DFT results

HSE06 on r²SCAN geometries predicts that Sb-doped Ge (Fd-3m, 8.1×10²⁰ cm⁻³, 1.85 at.% substitutional Sb) (periodic array of neutral dopants, at the undoped r2SCAN lattice, no spin-orbit coupling, conduction band edge taken at L) (remark: not checked against measurements; the sampled k-points may miss some valleys) has an E$_F$ − E$_{CBM}$ of the pure host at equal electron concentration with a homogeneous compensating background charge of 0.435 eV.

r²SCAN-D4//ωB97X-D3(BJ) gives the gas-phase dissociative ionization e⁻ + GeHMeCl2 → GeMeCl2 + H⁺ + 2 e⁻ (remark: not checked against measurements) a thermochemical reaction threshold ΔE(0 K) of 16.86 eV.

DFT-r2SCAN predicts that the Rh(111)/Si-terminated 3C-SiC(111) coincidence interface containing W (most stable site, one solute atom per 0.75 nm², matched at 4:3 surface cells, rotated by 30°, SiC strained by 0.7% and 0.7%) (remark: an idealized interface, with no sites tried inside the SiC) has a shortest W–Rh interatomic distance involving the solute of 2.63 Å, a Bader charge of solute W of 1.18 e, a Hirshfeld magnetic moment of the tungsten solute of 0.00 Bohr magnetons and a Voronoi volume V$_V$ of solute W of 13.5 Å³.

transition-state theory on rev-vdW-DF2//r²SCAN+rVV10 predicts that the reaction hexyne → C6H10* (in which the surface's Si-N bond parts; hexyne = 3-hexyne) on a-Si$_3$N$_4$ slab terminated by NH$_2$ (4.3 nm⁻²) and NH (4.3 nm⁻²) (1.16 nm² cell, gas at 10 Pa) (remark: this method missed its lab check on sticking probabilities; its edge-sharing tetrahedra may be unusually reactive; one patch of a glass that a learned potential made; the adsorbed and transition states count from slightly different forms of the surface; the reference surface relaxed to a lower form; the slab has a lower form; the surface rearranged as it relaxed; with estimated vibrations) has a log10(k/s⁻¹) from the adsorbed state at 250 °C of -6.3.

PBEsol on HSE06 geometries gives the (P$_{Si}$–V$_{Si}$) defect complex in 4H-silicon carbide [P6$_3$mc] (4H polytype, charge -1, spin 1, on the hexagonal site of Si and the quasi-cubic site of Si, about Cs symmetry, nucleus: C with 3 Si at 1.82 to 1.83 Å, with the most spin, mean of 2 alike) an A$_{iso}$(¹³C) of 47.5 MHz, a ¹³C anisotropic hyperfine parameter b (A∥ = a + 2b) of 21.8 MHz and a N↑ − N↓ in the atom's Voronoi cell of 0.510 electrons.

PBE0-D3(BJ)/SMD//B3LYP-D4 gives the HF-promoted aqueous-phase hydrolysis of the Si-O linkage in the Si(OSiH$_3$)$_2$(OH)-OSiH$_3$ cluster representing SiO$_2$ (3 further explicit waters, etchant at 1 mol/L, associative path) (remark: this method missed its lab check; the change with temperature is unreliable) a decadic logarithm of the Eyring–Polanyi rate per bond in s⁻¹ at 80 °C with etchant at 1 mol dm⁻³ of -1.6.

transition-state theory on optB88-vdW//r²SCAN+rVV10 predicts that the reaction SiH3(NiPr2) → C6H16NSi* + H* (by C-H scission; SiH3(NiPr2) = (diisopropylamino)silane) at a full inhibitor layer of butanethiol (bound by BuSH → C4H9S* + ½ H2; 6.1 per nm²) on clean Cu(111) (1.48 nm² cell, gas at 10 Pa) (remark: not checked against measurements; a surface atom is drawn up, over an unknown barrier; from a constrained structure, not a true saddle; with estimated vibrations) has a log10(k/s⁻¹) from the adsorbed state at 250 °C of -31.5.

DFT-r2SCAN gives an In atom (bonded to 6 O; to 5 O without the defect; 3.18 Å from the defect) at interstitial H (charge -1; as a hydroxyl; nearest metals Ga at 2.5 Å, In at 2.7 Å, Ga at 3.2 Å, In at 3.2 Å and Ga at 3.5 Å) in amorphous multicomponent oxide with In, Ga and Zn cations in a mole ratio of 2:2:1 (remark: not checked against measurements; a learned potential made the glass; it may ionize in a larger cell; metals trap two of the electrons, and in HSE06 such forms are almost never as stable as charge +1; includes a lasting rearrangement of the glass; without the cell's charged background, about 0.2 eV higher per unit of positive charge; with the core hole its sign may differ) an initial-state ΔBE(In 1s) vs. the In mean in the defect-free film of -0.28 eV and an In 1s BE shift (initial state only, same atom, defective minus pristine) of -0.22 eV.

r²SCAN+rVV10 predicts that NH$_2$ at the mono-Cl-terminated Si(111) surface, one Cl per topmost Si (coverage 0.87 per nm², reacted: its N on 2 Si, inserted into a surface bond, and in the surface 1 Si-Si bond opened) (remark: not checked against measurements; electrons probably enter the slab's conduction band, so it's sensitive to the cell and method; other products may be lower) has an E$_{ads}$ for reactive adsorption from the gas phase (negative if exothermic) of -1.39 eV.

r²SCAN+rVV10 gives the reaction Si-CH3 + HCl → Si-Cl + CH4 of one molecule with one Si-CH3 bond in OSG network (SiCOH) of composition Si$_{22}$C$_{22}$O$_{33}$H$_{66}$ with as many CH3 groups as silicon atoms (at one 1.84 Å bond picked for a low transition state, with the attacked Si bonded to 3 O and 1 C, and the leaving C to 3 H and 1 Si at angles of 111°, 111° and 112° to the bond) (remark: barely checked against measurements; the glass is a bond-switching model; probably about 0.2 eV too low, to judge by coupled cluster on molecules) a TS energy (relative to the isolated molecule and bare glass) of 1.19 eV and an E$_{act}$ with respect to the molecule's most favorable state next to the bond of 1.68 eV.

DFT-r2SCAN predicts that an O atom (bonded to 1 In, 1 Ga and 1 Zn at 1.84 to 2.01 Å) in amorphous multicomponent oxide with In, Ga and Zn cations in a mole ratio of 2:1:1 (defect-free, quenched sample 5) (remark: such values missed their lab check; a learned potential made the glass) has an electric quadrupole coupling constant C_Q of the O-17 nucleus of 5.73 MHz and a quadrupolar asymmetry parameter η$_Q$ of 0.66.

DFT-HSE06 predicts that near-interfacial nitrogen vacancy in the Si$_3$N$_4$/Si(111) system (2.2 Å into the amorphous Si3N4 from interface 2, at a site bonded to 3 Si) (remark: one site in one model; shallow levels aren't counted) has an equilibrium charge state at E$_F$ = E$_{VBM}$ of Si of 1 e and a charge state of lowest formation energy at the Si conduction band minimum of -1 e.